{"compound": "MoO₂", "space_group": "#225", "system": "(3 1 1) slab, film 8.9 angstroms in thickness", "method": "DFT (PBEsol)", "vacuum work function [eV]": 4.59, "experiment": "MoO2 (P21/c): work function = 5.9 eV (photoemission spectroscopy)"}
{"compound": "La₂LuScO₆", "space_group": "#156", "system": "(11-20) slab, film 3.7 angstroms in thickness", "method": "r2SCAN+rVV10", "CBM depth below vacuum [eV]": 1.02}
{"compound": "Ba3Mn2WO9", "space_group": "P-3m1", "system": "Mg substituting for Mn, 1 in 4", "method": "DFT (PBEsol)", "net spin magnetic moment per cell [μ_B]": 11, "largest on-site spin moment [μ_B]": 3.465}
{"compound": "α-MoB₂", "method": "hybrid DFT (HSE06)", "D(E) averaged from about 0.4 eV below to about 0.4 eV above EF [states/eV per atom]": 0.395}
{"compound": "YB₄", "space_group": "#127", "method": "optB88-vdW", "D(E) averaged from about 0.4 eV below to about 0.4 eV above EF [states/eV per atom]": 0.112}
{"compound": "Ca₂MgS₃", "space_group": "#71", "method": "hybrid DFT (HSE06)", "volume per atom [Å³ per atom]": 21.3}
{"compound": "Zn4CdIn3Ga4", "space_group": "I4mm", "method": "DFT (r2SCAN)", "remark": "doubtful", "mixing energy relative to ZnInGa and ZnCdGa in the P4/nmm structure [meV atom⁻¹]": 3.909}
{"compound": "HfAg₃S₄", "space_group": "#215", "system": "vanadium atom occupying a Hf lattice site, sublattice concentration 1/4", "method": "DFT (r2SCAN)", "D(E) averaged from about 0.4 eV below to about 0.4 eV above EF [states/eV per atom]": 0.576}
{"compound": "MoSiGe", "space_group": "P3212", "method": "DFT (PBEsol)", "compression modulus [GPa]": 200}
{"compound": "YZn4Ga", "space_group": "Cmmm", "method": "DFT (PBEsol)", "volume per atom [Å³ per atom]": 16.5}
{"compound": "KSnFBr₂", "space_group": "#11", "method": "rVV10", "remark": "without LO-TO splitting", "ω_max(Γ) [1/cm]": 399}
{"compound": "ordered Ge₀.₄Si₀.₆", "space_group": "#15", "method": "DFT (PBEsol)", "heat of formation [eV per atom]": 0.01}
{"compound": "Pt₃Ni₄", "space_group": "#160", "system": "(11-20) slab, film 5.3 angstroms in thickness", "method": "DFT (r2SCAN)", "vacuum work function [eV]": 4.84}
{"compound": "Au₄Cu₂Li₃", "space_group": "#12", "method": "DFT (r2SCAN)", "average bond length from Li to its 12 closest atoms [Å]": 2.757}
{"compound": "Na2LiCoH6", "space_group": "P-3m1", "system": "(11-20) surface, 10.0 Å film", "method": "HISS", "E_vac − E_VBM [eV]": 6.72}
{"compound": "CaGeO3 wollastonite", "space_group": "P-1", "system": "Mn substituting for Ge (site 2 of 3), 1 in 6", "method": "hybrid DFT (HSE06)", "calculated largest Eg near the Fermi energy [eV]": 3.054, "calculated energy separation between the highest filled and lowest empty states [eV]": 3.054, "net spin magnetic moment per cell [μ_B]": 3, "largest on-site spin moment [μ_B]": 2.468}